Formula  Space group  Case  Theory  Remark  Surface energy [J m-2]
wurtzite AlAs  -  (10-13) face  r²SCAN+rVV10  -  1.09
Ti₂TaO₂N  No. 25  (012) face  DFT-r2SCAN  -  2.06
RuCu  R-3m  (0001) surface  DFT-r2SCAN  -  1.62
La₃AsSe₃  No. 161  (10-10) face  DFT-r2SCAN  -  0.78
rubidium beryllium zinc phosphide (Rb₂BeZnP₂)  No. 51  (010) face  DFT-r2SCAN  -  0.39
magnesium thallium tin arsenide (Mg₂TlSn₂As₅)  No. 81  (001) face  r²SCAN+rVV10  may be polar  0.83
Pd₅Pb₃ intermetallic  No. 15  (31-3) face  DFT-r2SCAN  -  0.90
cesium silver bismuth fluoride (CsAg₇Bi₈F₃₂)  No. 8  (111) face  DFT-r2SCAN  -  0.33